Simulation summary

With r²SCANh, we obtain for orthorhombic Ga2LiPS2 (Cmc21) a volume of 20.1 Å³ per atom.